Q: What does PET-OMAD-S (machine-learned potential) give for delafossite ScCuO2 (R-3m, rhombohedral) ([0001] axis strained uniaxially by +1.2%)?
A: The energy relative to the unstrained cell is 1.686 meV/atom and the uniaxial stress, positive in tension is 3.554 GPa.

Task: estimate the GGA-PBEsol result for vacancy-ordered double perovskite cesium tellurium chloride (Fm-3m, cubic) (biaxially strained by +2% in the (001) plane, cell otherwise fixed).
Answer: energy relative to the unstrained cell 1.784 meV/atom and mean in-plane stress, positive in tension 0.428 GPa

Task: estimate the GGA-PBE result for MoWO6 (P4/mmm) (+1.5% biaxial strain in the (001) plane, other dimensions held).
Answer: energy relative to the unstrained cell 10.94 meV/atom and mean in-plane stress, positive in tension 8.386 GPa

Q: What does rVV10 give for SnHgSeTe (Pm, monoclinic) ((100) in-plane biaxial strain of +1.6%)?
A: The energy relative to the unstrained cell is 2.207 meV/atom and the mean in-plane stress, positive in tension is 0.762 GPa.

Task: estimate the GGA-PBEsol result for Pb2SSe (C2/m, monoclinic) (biaxially strained by +3% in the (001) plane, cell otherwise fixed).
Answer: energy relative to the unstrained cell 19.40 meV/atom and mean in-plane stress, positive in tension 3.602 GPa

Task: estimate the AM05 result for Hg2SeTe (P-4m2, tetragonal) (-4.5% uniaxial deformation along [001], cell otherwise fixed).
Answer: energy relative to the unstrained cell 11.38 meV/atom and uniaxial stress, positive in tension -2.523 GPa

Q: What does PET-OMAD-S (machine-learned potential) give for Pt2Bi intermetallic (P4/nmm, tetragonal) ((100) in-plane biaxial strain of +0.5%)?
A: The energy relative to the unstrained cell is 0.077 meV/atom and the mean in-plane stress, positive in tension is 0.055 GPa.

Task: estimate the GGA-PBE result for lithium copper oxide (Li3CuO3) (P4_2/mnm, tetragonal) ((001) in-plane biaxial strain of +1.5%).
Answer: energy relative to the unstrained cell 1.564 meV/atom and mean in-plane stress, positive in tension 1.987 GPa

Task: estimate the PET-OMat-S (machine-learned potential) result for Ag3In intermetallic (P-3m1, trigonal) ((0001) in-plane biaxial strain of +1.2%).
Answer: energy relative to the unstrained cell 2.470 meV/atom and mean in-plane stress, positive in tension 1.601 GPa

Q: What does GFN1-xTB (tight binding) give for Pb4SeTe3 (R-3m) (-3% uniaxial strain along [11-20])?
A: The energy relative to the unstrained cell is 4.591 meV/atom and the uniaxial stress, positive in tension is -1.625 GPa.

Q: What does MACE-MPA-0 (machine-learned potential) give for magnesium cadmium zinc oxide (MgCdZnO3) (P3m1, trigonal) (biaxially strained by +1% in the (0001) plane, cell otherwise fixed)?
A: The energy relative to the unstrained cell is 1.865 meV/atom and the mean in-plane stress, positive in tension is 2.127 GPa.

Task: estimate the rev-vdW-DF2 result for Ge2As2Te5 (P-3m1, trigonal) ((0001) in-plane biaxial strain of +1.6%).
Answer: energy relative to the unstrained cell 3.732 meV/atom and mean in-plane stress, positive in tension 1.319 GPa

Q: What does GFN1-xTB (tight binding) give for Ni4GeSi3 (Pm, monoclinic) ([100] axis strained uniaxially by +1.5%) (remark: doubtful: it relaxed to a cell whose proportions differ from the given one's by over 8%)?
A: The energy relative to the unstrained cell is 0.726 meV/atom and the uniaxial stress, positive in tension is 1.081 GPa.

Task: estimate the PET-OMAD-S (machine-learned potential) result for a sheet of SnO (+2.4% uniaxial strain along a shortest lattice vector).
Answer: energy relative to the unstrained cell 0.000 meV/atom and uniaxial stress, positive in tension 0.029 N/m

Q: What does r2SCAN meta-GGA give for bismuth antimonide (Bi5Sb3) (R3m, rhombohedral) ([11-20] axis strained uniaxially by -1.6%)?
A: The energy relative to the unstrained cell is 1.564 meV/atom and the uniaxial stress, positive in tension is -0.895 GPa.

Task: estimate the GGA-PBE result for BaSb2O6 (barium antimonate) (P-31m, trigonal) (biaxially strained by +2.4% in the (0001) plane, cell otherwise fixed).
Answer: energy relative to the unstrained cell 15.49 meV/atom and mean in-plane stress, positive in tension 6.041 GPa

Task: estimate the GGA-PBEsol result for InAl3O6 (Cm) (+1.6% biaxial strain in the (001) plane, other dimensions held).
Answer: energy relative to the unstrained cell 3.883 meV/atom and mean in-plane stress, positive in tension 4.133 GPa

Task: estimate the rigid-ion Morse (force field) result for Ca2SiO4 (P21/c) (-1.5% uniaxial strain along [100]).
Answer: energy relative to the unstrained cell 1.153 meV/atom and uniaxial stress, positive in tension -1.756 GPa

Task: estimate the MACE-MPA-0+D3(BJ) (machine-learned potential) result for LiNaO (P4/nmm) (-2.4% biaxial strain in the (001) plane, other dimensions held).
Answer: energy relative to the unstrained cell 6.363 meV/atom and mean in-plane stress, positive in tension -4.728 GPa

Task: estimate the MACE-MPA-0 (machine-learned potential) result for Ag4PdNiSn2 intermetallic (P-4m2, tetragonal) (strained +1.5% in shear between [001] and [110]) (remark: doubtful: it relaxed to a cell whose proportions differ from the given one's by over 8%).
Answer: energy relative to the unstrained cell 0.351 meV/atom and shear stress 0.417 GPa

Task: estimate the MACE-MPA-0 (machine-learned potential) result for BiVN2F2 (Cmmm, orthorhombic) (strained +2.25% in shear between [001] and [100]).
Answer: energy relative to the unstrained cell 1.493 meV/atom and shear stress 1.464 GPa

Q: What does GGA-PBEsol give for SiC (P63mc) (+1% biaxial strain in the (0001) plane)?
A: The energy relative to the unstrained cell is 3.716 meV/atom and the mean in-plane stress, positive in tension is 5.724 GPa.

Q: What does PET-OMat-S (machine-learned potential) give for TiNb2MoCo8 intermetallic (P-4m2, tetragonal) ((100) in-plane biaxial strain of -1%)?
A: The energy relative to the unstrained cell is 3.088 meV/atom and the mean in-plane stress, positive in tension is -4.099 GPa.

Q: What does r2SCAN meta-GGA give for ZnS (zinc sulfide) (P6_3mc, hexagonal) ((0001) in-plane biaxial strain of +0.8%)?
A: The energy relative to the unstrained cell is 1.167 meV/atom and the mean in-plane stress, positive in tension is 1.318 GPa.